Calculated properties

When Al2TiI2Br6 [#12] is calculated with r2SCAN+U+rVV10, the average volume per atom is 33.9 Å3/atom.
We ran r²SCAN on Pr5O4(TeO3)2Br3 [#12] and found that its average volume per atom is 19.4 Å3/atom.